Computed values

S1 Se1 Sn1 (P63mc)
functional: r2SCAN+rVV10 shifted to the HSE06 gap
ordinary-ray index of refraction at a wavelength of 589 nm: 3.24
n (E ∥ c, λ = 589 nm): 3.16

Hg3ZrS2Cl6 (P-3m1)
functional: r2SCAN+rVV10 shifted to the HSE06 gap
long-wavelength index of refraction: 2.08
electronic contribution to the dielectric constant: 4.31
index of refraction n for 589 nm light: 2.16
zero-frequency electronic birefringence Δn(0): 0.067
refractive-index anisotropy at 589 nm: 0.075
ν_d: 18

YMg4Pt5 (P4/mmm)
functional: DFT (r2SCAN)
Y 4d contribution to N(E_F) in states per eV per Y atom: 0.35
Pt 5d contribution to N(E_F) in states per eV per Pt atom: 0.15

BaCa2Zn2Si2 (R-3m)
functional: DFT (r2SCAN)
worst-axis ρ_0λ: 105 ×10⁻¹⁶ Ω m²

Ba1 Si1 Sr1 (P4/nmm)
functional: DFT (r2SCAN)
principal component of the electric field gradient at the barium site: 3.49 ×10²¹ V/m²
Ba quadrupolar asymmetry parameter η_Q: 0.00
abs(C_Q) for Ba: 19.9 MHz
highest nuclear quadrupole resonance frequency of barium: 9.96 MHz
principal component of the electric field gradient at the strontium site: -0.054 ×10²¹ V/m²
Sr quadrupolar asymmetry parameter η_Q: 0.00

Ag1 Hf1 In1 (Cmcm)
functional: DFT (r2SCAN)
reflectance dip wavelength: 720 nm
reflectance at the dip: 52 %

CoAu2InO6 (C2/c)
functional: r2SCAN+U
n(Co 3d) per atom summed over filled states: 7.1
DOS-weighted average of E − E_VBM over occupied Co 3d states: -2.44 eV
n(Au 5d) per atom summed over filled states: 8.8
DOS-weighted average of E − E_VBM over occupied Au 5d states: -4.04 eV
n(In 5s) per atom summed over filled states: 0.6
DOS-weighted average of E − E_VBM over occupied In 5s states: -5.24 eV

As1 Cr1 O1 Ra1 (P4/nmm)
functional: r2SCAN+rVV10
magnetization M: 0.89 μB per atom

Ga1 La2 Pd2 (C2/m)
functional: DFT (r2SCAN)
reflectance dip wavelength: 440 nm
reflectance at the dip: 41 %

F1 N1 Zr1 (R-3m)
functional: DFT (r2SCAN)
calculated E_g (direct): 2.44 eV

CsInP (C2/m)
functional: r2SCAN+rVV10
distance to the convex hull: 0.0 meV/atom
cohesive energy per atom: 2.86 eV atom⁻¹
density: 4.72 g/cm3

YMgPt2Al2 (P-3m1)
functional: DFT (r2SCAN)
principal component of the electric field gradient at the yttrium site: -3.58 ×10²¹ V/m²
Y quadrupolar asymmetry parameter η_Q: 0.00
principal component of the electric field gradient at the magnesium site: 0.00 ×10²¹ V/m²
principal component of the electric field gradient at the aluminum site: 3.16 ×10²¹ V/m²
Al quadrupolar asymmetry parameter η_Q: 0.00
abs(C_Q) for Al: 11.2 MHz

Ba1 Pt2 Sn2 (P21/m)
functional: DFT (r2SCAN)
reflectivity at 450 nm: 43 %
reflectivity at 550 nm: 62 %
reflectivity at 633 nm: 65 %
reflectivity at 650 nm: 66 %

P1 Sn3 Zr5 (P63/mcm)
functional: DFT (r2SCAN)
worst-axis ρ_0λ: 34.2 ×10⁻¹⁶ Ω m²

Cs1 Hf1 Rb1 Se3 (C2/c)
functional: r2SCAN+rVV10
mean atoms-in-molecules (AIM) charge on Cs: 0.81 e
mean atoms-in-molecules (AIM) charge on Rb: 0.80 e
mean atoms-in-molecules (AIM) charge on Hf: 2.05 e
mean atoms-in-molecules (AIM) charge on Se: -1.22 e

Bi1 La3 Rh1 (Cmcm)
functional: r2SCAN+rVV10
density of states at the Fermi level with spin-orbit coupling: 0.89 per eV per atom